[r2SCAN] interstitially dissolved fluorine at the asymmetric 70° boundary between (10 -6 -4 1) and (8 -6 -2 -9) facing planes in hcp ruthenium, site ranked 2 of 79 from the most stable by a learned potential, 0.99 solute atoms per nm² (remark: not checked against measurements): ΔE_seg (reference: solute at its most stable site in bulk Ru, negative = favourable) = -2.89 eV
[r2SCAN+rVV10] free-standing (100) slab of antipolar orthorhombic (Pbca) ZrO₂ with 6 cation layers, indexed on a 10.1 × 5.3 × 5.1 Å cell, at +1.5% biaxial strain, bare (remark: not checked against measurements; the k-mesh can miss a band edge): electron affinity E_vac − E_C (bulk E_C, avg. of both faces) = 3.59 eV
[ωB97M-V/C-PCM//B3LYP-D4] aqueous cleavage of the Si-O bond of SiF2-O in the ring SiF2O(SiH2O) (a cluster model of strained SiO2) by acid hydrolysis with H3O⁺, 3 further explicit waters, etchant at 1 mol/L, associative path (remark: this method missed its lab check; the change with temperature is unreliable; rough, as its top isn't a saddle; probably too high, as the hydronium must stay beside the bond): log10 of the per-bond transition state theory rate in s⁻¹ at 80 °C in 1 M etchant = 5.7, log10 of the per-bond transition state theory rate in s⁻¹ at 160 °C in 1 M etchant = 5.5
[RPBE-D3(0) on r2SCAN+rVV10 geometries] one Ne atom on free-standing monolayer h-BN with a ten-atom hole (two fused rings) whose 8 rim atoms each carry one H, the relaxed defect's two sides differ, and one is called the upper (remark: r2SCAN+rVV10 missed its lab check on the few such cases measured; partly strain, at r2SCAN+rVV10's lattice constant): barrier to pass through the sheet from its physisorption well on the upper side = 0.038 eV
[r2SCAN+rVV10] bare W(110) slab, reaction AlEt3 → C6H14Al* + H* (by C-H scission; AlEt3 = triethylaluminium), 1.13 nm² cell (remark: this method missed its lab check on barriers; a lower path may exist; a lower, reacted state exists): energy barrier with respect to the adsorbed state = 0.36 eV
[HSE06] Dy₂O₃ (dysprosium oxide) (Ia-3, #206), Cl-on-O substitution (Cl_O) (remark: a lower state may be missing; a charge may not be stable; the host's gap may be too narrow; this method missed its lab check; 4f levels left out): (-/0) charge transition level above the VBM = 5.45 eV, (-/0) charge transition level below the CBM = 0.02 eV
[PBEsol on HSE06 geometries] bixbyite In2O3 (Ia-3), vacancy of O, charge +1, spin 1/2, about C1 symmetry, nucleus: In with 5 O at 2.08 to 2.19 Å, with the most spin (remark: probably depends on the cell's size): indium-115 quadrupole coupling constant eQV_zz/h = -177 MHz, Voronoi spin population of the atom = 0.067 electrons
[PBE0-D3(BJ)/SMD//B3LYP-D4 with no outer waters] aqueous half-reaction [RuF(OH)4(H2O)]⁻ + H⁺ + e⁻ ⇌ [RuF(OH)3(H2O)2]⁻ (remark: the same calculation in ωB97M-V/SMD missed its lab check; the method's mean absolute error on like measurements is 0.38 V): standard-state reduction potential referenced to SHE = 0.18 V